a shorted capacitor of polar (Pca21) Hf0.5Zr0.5O2 (111) between Ir(111) electrodes, 6 cation planes thick, ordered alloy, fcc Ir strained to fit the film, abrupt single-domain model, polarization counted from cubic fluorite, with 1/2 O removed and 1/2 F added for each outermost cation at its top interface, polarized away from the top interface | TASK on r2SCAN+rVV10 geometries (remark: not checked against measurements) | electric field across the film thickness (negative when opposing the polarisation): 3.2 MV/cm
Mo2N(001) (β phase, bare surface), etch step *NH2 + *NH → *N + NH3(g) (NH3 forming from NH2 and a neighbouring NH; once the site has reacted with 3 HBr), 1.44 nm² supercell | r2SCAN+rVV10 (remark: not checked against measurements; other bonds change too; r2SCAN+rVV10's magnetism here may be an artefact; the initial surface may have a lower form; the surface is metastable, as it has a lower form) | E_act: 1.83 eV
amorphous mixed oxide of indium, gallium and zinc in the atomic proportions 1:3:2, In atom (with a share of the trapped electrons; neighbours O at 2.09, 2.10, 2.22 and 2.26 Å; nearest metal Ga at 2.68 Å; 2.65 Å from the defect) at interstitial H (charge -1; as a hydroxyl; nearest metals Ga at 2.4 Å, Zn at 2.4 Å, In at 2.7 Å, Ga at 3.0 Å and Ga at 3.0 Å) | HSE06 ΔSCF on r2SCAN geometries (remark: not checked against measurements; a learned potential made the glass; metals trap two of the electrons, and in HSE06 such forms are almost never as stable as charge +1; without the cell's charged background, about 0.2 eV higher per unit of positive charge) | ΔBE(In 3d) relative to the In mean in the defect-free film: -0.63 eV
Rh (space group No. 225), ruthenium impurity atom on the (111) facet, surface: vicinal (332) (unreconstructed), step: B (close-packed, triangular microfacet), terrace width: 12.3 Å, line density: 1 Ru/8.0 Å of step, site: substitutional Ru_Rh (top layer, step foot) | RPBE on rescaled PBEsol geometries (remark: relaxed with another moment than this method's) | μ(Ru): 0.0 μB
the gas-phase abstraction SiCl(CH3)3 + Br → SiCl(CH2)(CH3)2 + HBr | PW6B95-D3(BJ)//ωB97X-D3(BJ) (remark: the same calculation in ωB97M-V missed its lab check on activation energies; the saddle lies below the separated products; a lower saddle may exist) | activation enthalpy ΔH‡ at 298 K for the doublet pathway from isolated reactants: 48.9 kJ mol⁻¹
the reaction SiH3CH3* → SiH2CH3* + H* on Ni/Si-terminated NiSi(111) precovered with 0.6 iPr-dad per nm², 1.54 nm² cell, iPr-dad: 1,4-diisopropyl-1,4-diazabutadiene | optB88-vdW//rev-vdW-DF2 (remark: the same calculation in rev-vdW-DF2 missed its lab check on clean surfaces' barriers; the saddle is mainly another motion than the bond's breaking; the clean surface's cell may differ in width; it binds differently on the clean surface) | TS energy shift, covered minus clean surface, gas-referenced: -0.05 eV
monoclinic HfO2 (space group P21/c), interstitial Fe, net spin 4 μB at charge +2 and 3 μB at charge +1 | r2SCAN (remark: the spin is unsure; a lower electronic state was found; such values missed their lab check) | full width at half maximum of the emission band at 0 K for electron capture at charge +2: 0.48 eV
ZnTe (F-43m) at a substitutional As doping level of 2.8×10²⁰ cm⁻³ (Te-site dopant fraction x = 1.56%), periodically repeated neutral impurities, r2SCAN+rVV10 lattice of the pure host | r2SCAN (remark: not checked against measurements) | mean lattice strain Δa/a on cell relaxation: -0.139 % | linear lattice strain per unit dopant concentration: -5.01 Å^3 | calculated energy gap change attributable purely to doping-induced lattice strain: 0.021 eV
MgSe8Zn7 (space group No. 216), Ir substitutional on Zn, ordered compound, not a random alloy, Wyckoff site 4b, 4 × Se at d_avg = 2.47 Å | HSE06 | full width at half maximum of the emission band at 300 K for electron capture at charge +1: 0.31 eV
Al3Ni2 (space group No. 164), Ru substitutional on Al, lowest-energy inequivalent site | r2SCAN (remark: not checked against measurements) | solution energy of Ru relative to bulk Ru and bulk Al: 2.11 eV
one P atom + pristine 1L-MoS2 (1H phase, no substrate) | transition-state theory on rev-vdW-DF2 on r2SCAN+rVV10 geometries (remark: not checked against measurements; the atom probably desorbs more easily than it passes; rough, by a factor of ten or more; no tunnelling) | decimal logarithm of the 25 °C crossing rate in s⁻¹ over the through-sheet barrier from the as-landed state: -39.7 | decimal logarithm of the 400 °C crossing rate in s⁻¹ over the through-sheet barrier from the as-landed state: -11.1
amorphous Ga-Zn oxide (Ga:Zn = 1:2), O atom (bonded to 4 Zn; 3.62 Å from the defect) at interstitial H (charge -1; as H on metal; nearest metals Ga at 1.7 Å, Zn at 1.7 Å, Ga at 2.6 Å, Zn at 2.9 Å and Zn at 3.3 Å) | LAK on r2SCAN geometries (remark: such values missed their lab check; a learned potential made the glass; usually not the lowest form at this charge) | ¹⁷O quadrupole coupling constant (C_Q): -2.34 MHz
low-density amorphous structure of InGaZnO4 at 4.75 grams per cubic centimetre, O atom (neighbours Ga at 1.85 Å (which has 4 O), Ga at 1.86 Å (4 O), Ga at 1.97 Å (4 O)), pristine, quenched model 8, 1 eV broadening, energies calibrated against the measured ZnO peak | r2SCAN with a full core hole (remark: such values missed their lab check; a learned potential made the glass) | O K-edge absorption onset at a cross section of 0.25 Mb: 532.79 eV | center of gravity of the O K-edge absorption from 528 to 548 eV: 538.75 eV | energy of the 1st of 2 peaks in the oxygen K-edge X-ray absorption spectrum: 535.1 eV | energy of the 2nd of 2 peaks in the O K-edge XANES: 539.9 eV
S adatom on Ir(100) | r2SCAN+rVV10 | shortest distance to an Ir atom at the most stable adsorption site: 2.39 Å | zad − z_top(clean) at the lowest-energy site: 1.45 Å | net Bader charge at the lowest-energy adsorption site: -0.33 e | adatom local spin magnetic moment, magnitude, by Hirshfeld analysis at the energetically most favourable site: 0.00 μB
clean InN(000-1)-2×2 with In adatoms, reaction GeH4(g) → GeH3* + H* (dissociative adsorption; GeH3 goes to the In adatom and H to the N rest atom) at an adatom and the nearest rest atom (bare In and bare N), 1.30 nm² cell | r2SCAN+rVV10 | Ge-In internuclear distance across the new bond in the optimized product structure: 2.58 Å | H-N internuclear distance across the new bond in the optimized product structure: 1.02 Å
adsorbate-free rutile-type TiO2(110), ordered monolayer of the carboxylic acid C12H25NO2 (R-COOH → RCOO* + H*, R = 11-aminoundecyl, H* on a surface anion), 3.49 molecules/nm², 2 per cell | optB88-vdW on rev-vdW-DF2 geometries (remark: not checked against measurements; sensitive to the slab's thickness; protons moved, so the layer isn't quite the equation's product) | reaction energy per molecule relative to the uncoated surface and gas-phase molecules (negative = favorable): -3.10 eV